Calculated properties

When the (110) surface of Ir (Fm-3m) is measured, the work function is 5.42 eV (fcc, single crystal, (110) face, field emission retarding potential). optB88-vdW gives a (110)-oriented surface of iridium (12.2 Å thick) a work function of 5.33 eV.
PBE+rVV10L gives a bromine dopant on a sulfur site (site 1 of 4) in orthorhombic W3MoS8 (Pmm2) (on 1 of 16 sublattice sites) (remark: doubtful: it includes the strain energy of another functional's geometry) a substitution energy of 1.88 eV.
PBE gives a (010)-oriented surface of orthorhombic Y2Al2GeSi (Amm2) (6.0 Å thick) a work function of 3.16 eV.
PBEsol predicts that tetragonal Ga4Ta3NbO16 (I-42m) has a hole mass (harmonic mean over directions) of 1.284 m_e, a shear modulus (Hill average) of 52.88 GPa, a Young's modulus (Hill average) of 144.7 GPa, a highest zone-centre vibration of the computed cell of 932.1 cm⁻¹ and an energy of mixing from GaNbO4 and GaTaO4 in the I-4m2 structure of 0.222 meV/atom.
PBEsol gives In4SnPb3 (I-42m) a formation energy of 0.08 eV/atom.
PET-MAD-S 1.6+D3(BJ) (machine-learned potential) gives InGa2Sb3 (Imm2) a shear modulus (Hill average) of 25.77 GPa, a Young's modulus (Hill average) of 65.46 GPa, a Poisson's ratio (Hill average) of 0.270, a Vickers hardness (empirical estimate) of 3.891 GPa, a longitudinal speed of sound in a polycrystal of 3.803 km/s and a transverse speed of sound in a polycrystal of 2.134 km/s.
PBEsol predicts that a (11-20)-oriented surface of rhombohedral Al2CS (R3m) (3.4 Å thick) has a work function of 4.71 eV.
r2SCAN predicts that a (010)-oriented surface of monoclinic calcium acetylide-II (4.1 Å thick) has a surface energy of 0.86 J/m2.
PBEsol gives a (11-20)-oriented surface of rhombohedral Ti2CO (R-3m) (4.5 Å thick) a surface energy of 2.95 J/m2.
PBE gives a (11-20)-oriented surface of hexagonal Ni2SeS (P-6m2) (3.6 Å thick) a density of states within about 0.2 eV of the Fermi level of 1.014 states/eV per atom.
PBE gives a 2D form of HfZrSeS2O3 a formation energy of -1.72 eV/atom.
PBE gives the (10-10) surface of RhPt (R-3m) (4.7 Å film) a work function of 5.28 eV.